First-principles data

compound	symmetry	measured	theory	result
Li3SbS4	R3c	-	PBEsol	calculated minimum direct energy gap 1.54 eV
Tl2CrO4	P-3m1, #164	-	PBE	calculated minimum direct energy gap 2.51 eV
InBF4	I-42m, #121	-	HSE06	calculated minimum direct energy gap 5.49 eV
Tl3PS4	R3m, #160	Tl3PS4 (Pnma): band gap 2.0 eV (from S K emission and absorption edges, error 0.2 eV, X-ray emission and absorption)	r2SCAN	calculated minimum direct energy gap 1.82 eV
Sr3Mn2As2Te2	R-3m, #166	-	HSE06	calculated minimum direct energy gap 2.01 eV
AgAuI2	P3221, #154	-	HSE06	calculated minimum direct energy gap 3.25 eV
Cs2FeCuH6	P-3m1	-	r2SCAN	calculated minimum direct energy gap 1.05 eV
Ca2Ge3O8	R-3m, #166	-	HSE06	calculated minimum direct energy gap 4.99 eV; D_calc 4.67 g/cc; ΔE vs. competing phases 64 meV atom⁻¹